Compound, Space group, System, expt., Method, Remark, Theoretical band gap [eV]
InFe7N2, Fm-3m, (001) in-plane biaxial strain of +0.75%, -, hybrid DFT (HSE06), -, 0.0
C12H8N2Te4, P-1, -, -, MS1, -, 0.0
C4H6Se4, P21/c, -, -, MN12-SX, -, 0.0
CrCuSrS3, P21/m, moments aligned in the same direction, -, hybrid DFT (HSE06), doubtful, 1.4
AuAl8, I4/mmm, -, -, hybrid DFT (HSE06), -, 0.0
Al6Mn2YLa, Fm-3m, -, -, DFT (r2SCAN), -, 0.0
AlGa7TeSe7, P3m1, -, -, r2SCAN+D3(BJ), -, 1.1
GeS2, I-42d, "uniaxially strained by +3% along [001], zero transverse strain", unstrained GeS2 (phase not stated): band gap = 3.4 eV, hybrid DFT (HSE06), -, 3.8
ScOI, P2/c, lattice parameters set to FeOI values, -, AK13, -, 2.6
Cu3Ag5, P2/m, (001) in-plane biaxial strain of +0.8%, -, hybrid DFT (HSE06), -, 0.0
Al2Te3, Imm2, -, "Al2Te3 (hexagonal, P63mc): band gap = 2.3 eV", DFT (r2SCAN), -, 1.4
Ge7Si, P-4m2, +2% uniaxial deformation along [100], -, HSE03, -, 0.5